Calculated properties

compound, symmetry, system, method, DOS within ~0.2 eV of EF [states/eV per atom]
epsilon-InAu₃, -, "(100) surface plane, 7.1 Å film", GGA-PBEsol, 0.438
Ni₂GeNb, Pmmn, -, GGA-PBEsol, 0.927
SnSTe, P3m1, "2D form, 3 layers", LDA, 0.380
Al₈Co₃, C2/m, "(100) surface plane, 8.1 Å film", LDA, 0.435